compound; case; functional; remark; mean length of the stretching bonds [Å]; Cartesian force constant between the bond's two atoms (along the bond) [eV/Å²]; share of the named motion in the band [%]
α-cristobalite SiO2(101) with 4.9 single silanols per nm²; "band of the antisymmetric N-C stretch of CH3 bonded to N (mixed with the rock of CH3 bonded to N; 3 modes per cell) at the reacting site after the step Zr-O-H* + Hf(NMe2)4 → Zr-O-Hf(NMe2)3* + HNMe2 (earlier: ZrCl4 binds at O-H and loses Cl as HCl, then H2O replaces the grafted group's Cl with OH, releasing HCl (three times)), 1.6 nm² cell"; r²SCAN+rVV10; the product may have lower forms; 1.453; 20.0; 67